Calculated properties

orthorhombic Sc2CrSbO8 [No. 65] by HSE => theoretical minimum vertical gap between the valence and conduction bands 1.71 eV, theoretical band gap including spin-orbit coupling 1.57 eV
tetragonal Zr2AuIn [No. 123] by r²SCAN => density of electronic states at εF 0.73 per eV per atom
Cs2U4Nb4O23 [Cm] by r²SCAN => formation enthalpy -3.07 eV/atom
monoclinic BaHI2 [No. 12] by r²SCAN+rVV10 => barium 5p occupation number per atom 6.0, Ba 5p-band center vs. VBM (occupied states) -12.14 eV, hydrogen 1s occupation number per atom 1.0, H 1s-band center vs. VBM (occupied states) -5.89 eV, iodine 5p occupation number per atom 5.7, I 5p-band center vs. VBM (occupied states) -0.99 eV
CuAlTeSe [Cc] by r²SCAN shifted to the HSE06 gap => theoretical absorption onset energy minus bandgap 0.17 eV, photon energy at which the direct absorption coefficient reaches 10 μm⁻¹ 3.12 eV, direct absorption coefficient at 589 nm 0.00 per μm, ideal solar conversion efficiency of a 0.5 micron thick PV cell without phonon-assisted absorption 15.3 %
monoclinic KRhP4O12 [No. 12] by r²SCAN => effective mass of electrons 7.70 m₀
tetragonal Ag4Zn15Al [No. 123] by r²SCAN => density of electronic states at εF 0.29 per eV per atom
NiCu4Au3 [I4/mmm] by r²SCAN => volume-normalised absorption cross-section of a small spherical particle in water over 400–700 nm 22 μm²/μm³, volume-normalised absorption cross-section of a small spherical particle in water over 700–1350 nm 3.4 μm²/μm³
rhombohedral Ac6WO12 [No. 148] by r²SCAN => nearest-neighbour W–O distance 1.96 Å, nearest-neighbour Ac–O distance 2.42 Å
orthorhombic scandium oxyfluoride [No. 62] by r²SCAN => magnitude of CQ(O) 0.315 MHz, frequency of the uppermost O NQR line 0.093 MHz, principal component of the electric field gradient at the fluorine site -2.37 ×10²¹ V/m², EFG asymmetry parameter η at the F site 0.11
Ba2PuO3 [Cmc21] by r²SCAN => effective mass of electrons 2.90 m₀
K6PaO6 [R-3] by r²SCAN => nearest-neighbour Pa–O distance 2.18 Å, nearest-neighbour K–O distance 2.64 Å
hexagonal La2PtCuGe2 [No. 187] by r²SCAN => reflectivity (450 nm) 37 %, reflectivity (550 nm) 35 %, reflectivity (633 nm) 54 %, reflectivity (650 nm) 55 %
tetragonal Mg30CoVO32 [No. 123] by r²SCAN+U => cobalt 3d occupation number per atom 7.2, Co 3d-band center vs. VBM (occupied states) -4.49 eV, vanadium 3d occupation number per atom 3.6, V 3d-band center vs. VBM (occupied states) -1.13 eV, oxygen 2p occupation number per atom 5.5, O 2p-band center vs. VBM (occupied states) -4.88 eV
Sr3Mg2Sn9 [Immm] by r²SCAN => formation enthalpy -0.33 eV/atom
monoclinic Tl2Mn(SO4)2·6H2O [No. 14] by r²SCAN+U+rVV10 => electron density-of-states effective mass 1.0 m₀, effective density of states in the conduction band at 300 K 2.5e+19 cm^-3, energy separation to the next conduction band of the same spin 0.07 eV, energy offset to the CBM of the other spin channel 0.00 eV, DOS effective mass m*_DOS (holes) 12 m₀, effective DOS Nv (T = 300 K) 1.1e+21 cm^-3